Calculated properties

Formula; Space group; Theory; Result
Ag2NiSnS4; Fmm2; GGA-PBEsol; total magnetic moment per atom 0.0 μ_B/atom
GaAsSSe3; P1; r²SCAN; mean atomic volume 27 Å^3/atom
Ta5Si; R-3m; MACE-MPA-0 (machine-learned potential); mean atomic volume 18 Å^3/atom
TiW2NbSi4; Pmm2; GGA-PBEsol; B_0 195 GPa
Mg4ZnS2Se3; Imm2; r²SCAN; electron effective mass 0.22 m_e
Sr2BeAs2; Cmc21; rMS-RPBEl; formation energy from the elements -0.9 eV/atom
CsIF; I4/mmm; GGA-PBEsol; B_0 19 GPa
BaCa2Y; P4/mmm; r²SCAN; formation energy from the elements 0.1 eV/atom